Computed values

Sn₂ZrF₈ [C2/m, #12] / HSE06+BSE / binding energy of the lowest direct exciton 0.941 eV / energy of the lowest bright exciton 4.252 eV / refractive index at 589 nm with excitons 1.896
In₄NPAs₂ [R3m, #160], +2% strain along the [1-100] axis, no transverse cell relaxation / r2SCAN meta-GGA / mean distance to the nearest neighbour 2.450 Å / shortest distance from P to its first shell of neighbours 2.538 Å / longest distance from P to its first shell of neighbours 2.572 Å
BaSeSO6 [R3] / r²SCAN+D3(BJ) / volume 21.5 Å³ per atom
TiFeNiAl [F-43m, #216], +3% equibiaxial strain in (001) / PET-OMat-S (machine-learned potential) / lowest optical phonon at the zone centre (negative if imaginary) 187.0 cm⁻¹